Simulation summary

Within ωB97M-V/SMD//B3LYP-D4 with no outer waters, the formation of [Cu(HS)(H2O)4]⁺ from [Cu(H2O)6]²⁺ and HS⁻ with release of 2 H2O in aqueous solution (ligand, in any protonation state: sulfide) (remark: this method missed its lab check; the method's mean absolute error on like measurements is 8.1 log units) is found to have a binding constant expressed as log10 K at 25 °C of 16.1 and a standard free energy of reaction (ΔG°_r, 25 °C) of -91.6 kJ/mol.
Within r2SCAN+rVV10, one Ni adatom on free-standing monolayer h-BN with a Stone-Wales defect (at the minimum-energy position) (remark: the atom heals the defect) is found to have an atom height above the monolayer mid-plane of 1.80 Å, a Bader charge on the Ni atom of 0.16 e, a Hirshfeld magnetic moment of Ni of 0.02 Bohr magnetons, a net magnetic moment (spin) of 0 Bohr magnetons and a shortest Ni–N distance d_min of 1.84 Å.
Mg-Nb co-doped wurtzite GaN with 16.7% Mg and 8.33% Nb on the cation sites (cell relaxed to zero stress, single Ga36Mg8Nb4N48 SQS, all units switched together via the layered hexagonal phase) was studied in PBEsol (remark: not checked against measurements), where its switching barrier Eb equals 296.7 meV per formula unit, its energy of the switched state referenced to the as-built state, dopants staying on the same sites equals 4.5 meV per formula unit and its spontaneous polarisation along c, taken as half the switched charge equals 128.6 μC/cm2.
Within r2SCAN+rVV10, the reaction Cl* + H* → HCl(g) (recombinative desorption) at the two atoms of one dimer (Ge-Cl and Ge-H) on otherwise H-covered Si(001)-2×1, with its top two layers of Ge (slab model with a 2.36 nm² lateral cell) (remark: not checked against measurements) is found to have a reaction energy with products at infinite separation of 2.13 eV, a ΔE_rxn (adsorbed products, before desorption) of 1.81 eV and a ΔE_des of the gaseous product of 0.32 eV.
Within HISS + one-dimensional multiphonon theory with HSE06 coupling, a vacancy of Si in HfSiO4 in I41/amd (net spin 2 μB at charge 0 and 1 μB at charge -1) (remark: the same atoms are lower as another defect; from an extrapolated curve; other routes probably dominate; such values missed their lab check badly, and real capture can be far faster) is found to have a hole capture cross section by direct multiphonon emission at 300 K for the defect in charge state -1 of 5.5e-18 cm².
Within r2SCAN+rVV10, the reaction O-MoCl4* + H2O → O-MoCl3(OH)* + HCl (co-reactant's ligand exchange; following O-H* + MoCl5 → O-MoCl4* + HCl; the grafted Mo is bonded to one O of the surface) on α-cristobalite SiO2(101) surface with a single-silanol density of 4.9 nm⁻² (slab model with a 1.63 nm² lateral cell) (remark: this method missed its lab check on barriers; a lower path may exist) is found to have an activation energy from the adsorbed state of 1.02 eV, a saddle-point energy relative to the separated reactants of -0.12 eV, an energy barrier of the reverse surface reaction, from adsorbed products of 0.20 eV and an energetic span of the reaction path, desorption included (largest rise from any state to a later one) of 1.30 eV.
The point defect Ni_{Si} in Si (total magnetic moment 1 μB for q = +1 and 0 μB for q = 0) was studied in HSE06 (remark: the spin is unsure), where its mass-weighted displacement ΔQ between charge states +1 and 0 equals 1.92 amu^½ Å and its maximum atomic displacement between charge states +1 and 0 equals 0.12 Å.
wurtzite AlN with Mg on 12.5% of the cation sites and Mo on 4.17% of the cation sites (stress-free, one quasi-random Al40Mg6Mo2N48 cell, uniform polarization reversal through the layered hexagonal structure) was studied in HSE06 on r2SCAN+rVV10 geometries, where its computed bandgap (at the transition state) equals 1.38 eV.
An O atom (bonded to 3 In; to 4 In without the defect; 3.74 Å from the defect) at interstitial H (charge +1; as a hydroxyl; nearest metals In at 2.7 Å, In at 2.7 Å, In at 2.9 Å, Ga at 2.9 Å and In at 3.0 Å) in amorphous In-Ga oxide (In:Ga = 1:1) was studied in HSE06 on r2SCAN geometries (remark: such values missed their lab check; a learned potential made the glass), where its NQCC C_Q for ¹⁷O equals 2.63 MHz.
An O atom (bonded to 3 Ga; 3.69 Å from the defect) at an O vacancy holding one H (charge -1; as H on metal; the missing O was bonded to 2 In and 1 Ga; nearest metals In at 1.4 Å, In at 1.8 Å, Ga at 2.3 Å, Zn at 3.4 Å and Zn at 3.4 Å) in amorphous In-Ga-Zn oxide (In:Ga:Zn = 1:3:2) was studied in LAK on r2SCAN geometries (remark: such values missed their lab check; a learned potential made the glass; metals trap two of the electrons, and in HSE06 such forms are almost never as stable as charge +1), where its NQCC C_Q for ¹⁷O equals 5.67 MHz.
A nearest-neighbor Ge_{Al}–O_{N} pair in AlN (charge 0, atom: O with 3 Al at 1.79 to 1.81 Å, part of the defect) was studied in r2SCAN ΔSCF (remark: such values missed their lab check), where its O 1s core-level shift with respect to O_N in the +1 charge state equals -2.57 eV, its initial-state contribution to the O 1s core-level shift relative to substitutional O on the N site in charge state +1 equals -2.68 eV and its final-state component of the O 1s CLS (vs. O_N with q = +1) equals 0.11 eV.
Within r2SCAN with HSE06 band edges, the point defect O_{N} in Al3YN4 in Cm, No. 8 (ordered alloy, 2a site coordinated by 2 Al and 2 Y at an average distance of 1.99 Å, under the growth conditions most favorable for this defect, Δμ_O = -5.49 eV and Δμ_N = -2.46 eV relative to the elemental phases) (remark: a lower state may be missing; the host itself is unstable; the chemical potentials are unsure; not checked against measurements) is found to have a formation energy at the VBM for charge state +1 of -2.52 eV, a formation energy at the VBM for charge state -1 of 4.62 eV and a defect formation energy at mid-gap of -0.66 eV.
Within r2SCAN, an O atom (bonded to 1 In and 2 Ga; 2.85 Å from the defect) at interstitial H (charge -1; as a hydroxyl; nearest metals Ga at 2.3 Å, In at 2.5 Å, Ga at 2.6 Å, In at 2.8 Å and Ga at 2.9 Å) in amorphous In-Ga-Zn oxide (In:Ga:Zn = 1:2:1) (remark: not checked against measurements; a learned potential made the glass; it may ionize in a larger cell; metals trap two of the electrons, and in HSE06 such forms are almost never as stable as charge +1; includes a lasting rearrangement of the glass; without the cell's charged background, about 0.2 eV higher per unit of positive charge; with the core hole its sign may differ) is found to have an initial-state O 1s core-level binding energy shift relative to the O average in the defect-free film of 0.32 eV and an initial-state O 1s core-level shift (CLS) from the same atom's binding energy in the pristine structure of -0.07 eV.
Within rev-vdW-DF2, Si2H6* dissociation to 2 SiH3* on Ru(0001) pre-covered with 11.8 Si atoms/nm² (slab area 1.02 × 10⁻¹⁴ cm² per cell) (remark: not checked against measurements; the surface itself rearranges; the layer rearranges into a lower form than its reference; the layer has a lower arrangement that the search missed) is found to have a reaction energy with each species adsorbed separately of -1.72 eV.
Ge in Fd-3m, No. 227 (tensile loading in the [221] direction, uniaxial stress state) was studied in RPBE, where its true stress at 1% elongation equals 1.12 GPa, its true stress at 2.5% elongation equals 2.66 GPa, its true stress at 5% elongation equals 4.97 GPa, its true stress at 7.5% elongation equals 6.86 GPa, its true stress at 10% elongation equals 8.29 GPa and its true stress at 12.5% elongation equals 9.49 GPa.
Within r2SCAN, an O atom (bonded to 2 In and 1 Ga; to 2 In and 2 Ga without the defect; 3.28 Å from the defect) at an O vacancy holding one H (charge +1; as H on metal; the missing O was bonded to 1 Ga and 3 Zn; nearest metals Zn at 1.8 Å, Zn at 1.9 Å, Zn at 2.6 Å, Ga at 3.0 Å and In at 3.4 Å) in InGaZnO4 in the amorphous state (remark: not checked against measurements; a learned potential made the glass; without the cell's charged background, about 0.2 eV higher per unit of positive charge; with the core hole its sign may differ) is found to have an initial-state O 1s core-level binding energy shift relative to the O average in the defect-free film of -0.14 eV and an initial-state O 1s core-level shift (CLS) from the same atom's binding energy in the pristine structure of -0.05 eV.